Relaxed structures from a DFT study of GaCl3 adsorbed on bare monoclinic ZrO2(-111)

They can include metastable forms and reference structures, such as a clean host or a free molecule. Learned potentials proposed many of the starting structures, and made any amorphous part.

A slab (Cl3GaO72Zr36), relaxed in r2SCAN+rVV10 with the first 36 atoms held:
112
Lattice="11.9703 0 0 -4.9808 11.1149 0 0 0 30" pbc="T T F"
O 8.003 3.232 5
O 2.352 6.937 5
O -3.298 10.642 5
O 10.682 0.442 5.446
O 5.032 4.147 5.446
O -0.619 7.852 5.446
O 4.436 0.532 5.537
O -1.214 4.237 5.537
O 5.106 7.942 5.537
O 8.232 0.659 5.926
Zr 9.528 2.347 5.899
O 2.582 4.364 5.926
Zr 3.877 6.052 5.899
O -3.069 8.069 5.926
Zr -1.773 9.757 5.899
O 1.8 2.027 6.142
O 8.12 5.732 6.142
O 2.47 9.437 6.142
Zr 3.832 2.599 6.155
Zr -1.819 6.304 6.155
Zr 4.501 10.009 6.155
Zr 6.307 0.128 6.431
Zr 0.589 0.353 6.428
Zr 0.657 3.833 6.431
Zr 6.909 4.058 6.428
Zr 6.976 7.538 6.431
Zr 1.258 7.763 6.428
O 5.876 2.143 6.948
O 0.226 5.848 6.948
O 6.546 9.553 6.948
O -0.562 2.257 7.149
O 5.758 5.962 7.149
O 0.108 9.667 7.149
O 8.593 3.098 7.498
O 2.943 6.803 7.498
O -2.708 10.508 7.498
O 3.775 2.953 8.135
O -1.876 6.67 8.139
O 4.446 10.382 8.137
O 6.697 0.216 8.514
O 1.045 3.916 8.509
O 7.365 7.63 8.514
O 0.243 0.306 8.739
O 6.561 4.009 8.734
O 0.912 7.72 8.741
Zr 5.544 2.064 9.048
Zr -0.111 5.78 9.046
Zr 6.207 9.484 9.07
O 4.247 0.472 9.2
O -1.399 4.177 9.185
O 4.916 7.88 9.179
Zr -0.286 2.294 9.289
Zr 6.046 6.005 9.283
Zr 0.397 9.713 9.3
Zr 8.615 3.619 9.504
Zr 2.967 7.321 9.519
Zr -2.684 10.988 9.505
O 9.751 1.73 9.627
O 4.091 5.429 9.598
O -1.554 9.132 9.605
Zr 2.808 3.852 9.738
Zr 8.466 0.117 9.773
Zr -2.86 7.546 9.772
O 1.785 1.879 10.069
O 8.096 5.606 10.06
O 2.445 9.308 10.082
O 7.305 1.983 10.297
O 1.643 5.684 10.29
O -3.994 9.393 10.31
O 4.566 2.947 10.656
O -1.095 6.63 10.671
O 5.195 10.312 10.667
O -0.207 2.867 11.322
O 6.066 6.533 11.297
O 0.43 10.253 11.319
O 8.935 3.675 11.63
O 3.259 7.332 11.64
O -2.381 11.07 11.67
O 2.458 3.752 11.834
O 8.133 0.066 11.896
O -3.206 7.474 11.871
Zr 1.519 1.783 12.241
O 0.171 0.213 12.413
Zr 7.676 2.086 12.366
Zr 7.751 5.58 12.368
Zr 2.037 5.756 12.375
Zr 2.107 9.245 12.373
Zr -3.606 9.495 12.444
Zr 4.524 3.331 12.635
O 6.554 3.892 12.602
Zr -1.12 7.002 12.647
O 0.905 7.554 12.634
Zr 5.172 10.716 12.706
O 5.776 1.557 12.931
Zr -1.251 3.571 12.852
Zr 5.13 7.275 12.9
O 6.44 8.967 12.88
Zr -0.499 10.961 12.948
O 0.146 5.18 12.956
O -1.623 8.996 13.143
O 9.557 1.774 13.231
O 3.32 1.803 13.302
O -2.33 5.435 13.337
O 3.913 5.362 13.254
O 3.971 9.12 13.332
O 6.656 6.378 13.795
O 1.025 10.064 13.813
O 0.316 2.474 13.893
Cl -3.102 10.761 14.942
Ga 0.328 1.304 15.296
Cl 5.565 11.051 15.408
Cl 0.706 2.272 17.151

A slab (Cl3GaO72Zr36), relaxed in r2SCAN+rVV10 with the first 36 atoms held:
112
Lattice="11.9703 0 0 -4.9808 11.1149 0 0 0 30" pbc="T T F"
O 8.003 3.232 5
O 2.352 6.937 5
O -3.298 10.642 5
O 10.682 0.442 5.446
O 5.032 4.147 5.446
O -0.619 7.852 5.446
O 4.436 0.532 5.537
O -1.214 4.237 5.537
O 5.106 7.942 5.537
O 8.232 0.659 5.926
Zr 9.528 2.347 5.899
O 2.582 4.364 5.926
Zr 3.877 6.052 5.899
O -3.069 8.069 5.926
Zr -1.773 9.757 5.899
O 1.8 2.027 6.142
O 8.12 5.732 6.142
O 2.47 9.437 6.142
Zr 3.832 2.599 6.155
Zr -1.819 6.304 6.155
Zr 4.501 10.009 6.155
Zr 6.307 0.128 6.431
Zr 0.589 0.353 6.428
Zr 0.657 3.833 6.431
Zr 6.909 4.058 6.428
Zr 6.976 7.538 6.431
Zr 1.258 7.763 6.428
O 5.876 2.143 6.948
O 0.226 5.848 6.948
O 6.546 9.553 6.948
O -0.562 2.257 7.149
O 5.758 5.962 7.149
O 0.108 9.667 7.149
O 8.593 3.098 7.498
O 2.943 6.803 7.498
O -2.708 10.508 7.498
O 3.773 2.963 8.14
O -1.875 6.657 8.139
O 4.447 10.361 8.136
O 6.691 0.215 8.509
O 1.049 3.921 8.515
O 7.363 7.624 8.514
O 0.243 0.303 8.738
O 6.562 4.017 8.74
O 0.909 7.709 8.737
Zr -0.105 5.769 9.05
Zr 6.215 9.48 9.049
Zr 5.53 2.079 9.063
O 4.248 0.471 9.196
O -1.396 4.176 9.197
O 4.919 7.885 9.208
Zr -0.27 2.293 9.291
Zr 6.032 6.006 9.313
Zr 0.395 9.705 9.283
Zr 8.622 3.595 9.496
Zr 2.965 7.314 9.51
Zr -2.682 11.019 9.52
O 9.744 1.721 9.592
O 4.087 5.436 9.612
O -1.56 9.13 9.597
Zr 8.449 0.128 9.746
Zr -2.843 7.548 9.749
Zr 2.814 3.82 9.78
O 1.781 1.888 10.074
O 8.103 5.592 10.068
O 2.446 9.302 10.057
O 7.307 1.982 10.279
O 1.652 5.685 10.307
O -4.004 9.384 10.3
O 4.554 2.937 10.68
O -1.089 6.641 10.67
O 5.241 10.358 10.666
O -0.252 2.796 11.312
O 6.081 6.527 11.346
O 0.409 10.219 11.299
O 8.923 3.651 11.637
O 3.265 7.371 11.665
O -2.402 11.037 11.655
O 8.107 0.063 11.834
O 2.453 3.743 11.884
O -3.189 7.448 11.851
Zr 7.817 5.487 12.261
Zr 1.442 1.828 12.379
Zr 7.673 2.062 12.359
Zr 2.028 5.768 12.372
Zr 2.081 9.268 12.359
Zr -3.621 9.459 12.383
O 6.555 3.878 12.53
O 0.887 7.577 12.622
Zr 5.182 10.732 12.643
O 0.222 0.147 12.658
Zr 4.51 3.308 12.725
Zr -1.14 7.005 12.655
O 5.769 1.526 12.857
Zr -1.172 3.541 12.921
O 0.113 5.242 12.911
Zr 5.048 7.316 12.917
O 6.431 8.908 12.919
Zr -0.524 10.972 12.907
O 9.559 1.661 13.248
O 3.931 5.383 13.171
O -2.351 5.442 13.338
O -1.748 9.056 13.261
O 3.971 9.2 13.299
O 3.308 1.719 13.354
O 0.342 2.645 13.807
O 6.695 6.249 13.844
O 0.998 10.072 13.795
Cl 5.25 3.617 15.405
Ga 6.166 5.655 15.485
Cl 4.558 7.205 15.668
Cl 7.669 5.694 16.988
